First-principles data

| crystal | system | theory | remark | result |
|---|---|---|---|---|
| OH-terminated amorphous Al2O3 (7.2 OH nm⁻²) | reaction Mo(CO)6 → Mo(CO)5* + CO at a full inhibitor layer of pyridine (bound by pyridine → pyridine*; 0.9 per nm²), cell footprint 1.11 nm², gas pressure set to 10 Pa | transition-state theory on rev-vdW-DF2//r2SCAN+rVV10 | not checked against measurements; one patch of a glass that a learned potential made; the slab has a lower form; with estimated vibrations | log10 of net reaction events per site per second at 150 °C, disregarding competing reactions -5.6; log10 of net reaction events per site per second at 250 °C, disregarding competing reactions -4.6; log10 of net reaction events per site per second at 350 °C, disregarding competing reactions -3.9 |
| amorphous SiO2 with 4.1 OH per nm² | reaction C4H10O3P* + H2O → BuPO3H2 + OH* at a full inhibitor layer of butylphosphonic acid (bound by BuPO3H2 + OH* → PC4H10O3* + H2O; 3.4 per nm²), 1.45 nm² cell, gas at 10 Pa | transition-state theory on rev-vdW-DF2//r2SCAN+rVV10 | r2SCAN+rVV10 missed its lab check on layers' densities and losses; one patch of a glass that a learned potential made; the loss may only thin the layer; the saddle covers only part of the step; the slab has a lower form; the top comes before the co-reactant splits | log10 of net reaction events per site per second at 150 °C, disregarding competing reactions -6.5; log10 of net reaction events per site per second at 250 °C, disregarding competing reactions -5.0; log10 of net reaction events per site per second at 350 °C, disregarding competing reactions -4.0; log10 of net reaction events per site per second at 450 °C, disregarding competing reactions -3.3 |
| clean W(110) | reaction HfCp(OMe)3 → Hf(C5H5)(OMe)2* + OMe* (HfCp(OMe)3 = (cyclopentadienyl)trimethoxohafnium) at a full inhibitor layer of acetylacetone (enol) (bound by Hacac → C5H7O2* + ½ H2; 2.7 per nm²), cell footprint 1.48 nm², gas pressure set to 10 Pa | transition-state theory on r2SCAN+rVV10 | not checked against measurements; the product can fall back, so it assumes a further step that takes 1 s; with estimated vibrations | log10 of net reaction events per site per second at 150 °C, disregarding competing reactions -27.0; log10 of net reaction events per site per second at 250 °C, disregarding competing reactions -23.9; log10 of net reaction events per site per second at 350 °C, disregarding competing reactions -23.1 |
| hydroxylated monoclinic ZrO2(-111), with 4.5 bridging OH per nm² | reaction [C4H9S]* + Ru(EtCp)2 → EtCp* + [C4H9S]Ru(EtCp)* (Ru(EtCp)2 = bis(ethylcyclopentadienyl)ruthenium) at a full inhibitor layer of butanethiol (bound by BuSH + OH* → C4H9S* + H2O; 3.0 per nm²), less one molecule per cell,, 1.33 nm² cell, gas at 10 Pa | transition-state theory on rev-vdW-DF2//r2SCAN+rVV10 | not checked against measurements; from a constrained structure, not a true saddle; the product can fall back, so it assumes a further step that takes 1 s; the separated products may be too high; with estimated vibrations | log10 of net reaction events per site per second at 150 °C, disregarding competing reactions -23.9; log10 of net reaction events per site per second at 250 °C, disregarding competing reactions -22.2; log10 of net reaction events per site per second at 350 °C, disregarding competing reactions -21.0 |
| clean Ru(0001) | reaction CF3COOH → O2CCF3* + H*, cell footprint 1.01 nm², gas pressure set to 10 Pa | transition-state theory on rev-vdW-DF2//r2SCAN+rVV10 | this method missed its lab check on sticking probabilities; assumes that the H is carried off | log10 of net reaction events per site per second at 150 °C, disregarding competing reactions 4.4; log10 of net reaction events per site per second at 250 °C, disregarding competing reactions 4.3; log10 of net reaction events per site per second at 350 °C, disregarding competing reactions 4.3; log10 of net reaction events per site per second at 450 °C, disregarding competing reactions 4.2 |
| pristine (100) surface of TiN | reaction Mo(NMe2)4 → C8H23MoN4* + H* (by C-H scission, on the surface's metal atoms; Mo(NMe2)4 = tetrakis(dimethylamido)molybdenum) at a full inhibitor layer of acetic acid (bound by AcOH → C2H3O2* + ½ H2; 5.6 per nm²), cell footprint 1.78 nm², gas pressure set to 10 Pa | transition-state theory on rev-vdW-DF2//r2SCAN+rVV10 | not checked against measurements; from a constrained structure, not a true saddle; its electronic state is in doubt; the final products' energy is unknown; with estimated vibrations | log10 of net reaction events per site per second at 150 °C, disregarding competing reactions -42.4; log10 of net reaction events per site per second at 250 °C, disregarding competing reactions -35.6; log10 of net reaction events per site per second at 350 °C, disregarding competing reactions -30.9 |
| amorphous Si3N4 with 4.3 NH2 and 4.3 NH per nm² | reaction [C5HF6O2]* + Ru(tmm)(CO)3 → [C5HF6O2]Ru(tmm)(CO)2* + CO (Ru(tmm)(CO)3 = tricarbonyl(trimethylenemethane)ruthenium) at a full inhibitor layer of hexafluoroacetylacetone (enol) (bound by Hhfac + NH2* → C5HO2F6* + NH3; 1.7 per nm²), less one molecule per cell,, 1.16 nm² cell, gas at 10 Pa | transition-state theory on rev-vdW-DF2//r2SCAN+rVV10 | not checked against measurements; its edge-sharing tetrahedra may be unusually reactive; one patch of a glass that a learned potential made; the slab has a lower form; with estimated vibrations | log10 of net reaction events per site per second at 150 °C, disregarding competing reactions -16.8; log10 of net reaction events per site per second at 250 °C, disregarding competing reactions -13.7; log10 of net reaction events per site per second at 350 °C, disregarding competing reactions -11.6 |
| clean Mo(110) | reaction [C2H3O]* + Ru(EtCp)2 → EtCp* + [C2H3O]Ru(EtCp)* (Ru(EtCp)2 = bis(ethylcyclopentadienyl)ruthenium) at a full inhibitor layer of acetic acid (bound by AcOH → C2H3O* + O* + ½ H2; 3.9 per nm²), cell footprint 1.54 nm², gas pressure set to 10 Pa | transition-state theory on rev-vdW-DF2//r2SCAN+rVV10 | not checked against measurements; a product has no bond to the surface, and might desorb; an unconfirmed saddle; its electronic state is in doubt; the product can fall back, so it assumes a further step that takes 1 s; with estimated vibrations | log10 of net reaction events per site per second at 150 °C, disregarding competing reactions -28.9; log10 of net reaction events per site per second at 250 °C, disregarding competing reactions -26.1; log10 of net reaction events per site per second at 350 °C, disregarding competing reactions -24.2 |